DFT results

beta-Si₃N₄, silicon-site boron complexed with silicon-site magnesium (BSi–MgSi), lowest-energy structure taken separately for each charge; r²SCAN (remark: its two charges lie on unlike sites or axes; not checked against measurements); transition level (0/2-) above E_v 0.38 eV; pressure coefficient of the (0/-2) charge transition level with respect to the valence band edge -5 meV/GPa; pressure coefficient of E_C − ε(0/-2) 19 meV/GPa
reaction Hf(CH3O)(MeCp)2(NH)* → Hf(MeCp)2(NH)* + CH3O* on Hf/N-terminated HfN(100); rev-vdW-DF2 (remark: this method puts whole depositions too far uphill; an adsorbate's ring lies on the surface, and has nearly left its metal); ΔE_r (each adsorbed species calculated separately) -0.28 eV
polar orthorhombic (Pca21) Hf₀.₅Zr₀.₅O₂ with Sr on 3.12% of the cation sites and compensating vacancies on 1.56% of the O sites, (001) layer under equibiaxial strain of -1%, one Zr₁₆Hf₁₅SrO₆₃ special quasi-random cell, domain-wall-free switching with interchange of spacer and polar sublayers; HSE06 on r2SCAN+rVV10 geometries (remark: not checked against measurements); ferroelectric switching barrier 58.1 meV per formula unit
amorphous In-Zn oxide (In:Zn = 5:1), O atom (bonded to 4 In; 2.81 Å from the defect) at interstitial H (charge -1; as H on metal; nearest metals In at 1.8 Å, In at 2.3 Å, In at 2.4 Å, In at 3.6 Å and In at 3.7 Å); r²SCAN (remark: such values missed their lab check; a learned potential made the glass; usually not the lowest form at this charge; includes a lasting rearrangement of the glass); ¹⁷O C_Q 1.84 MHz; EFG asymmetry parameter η 0.89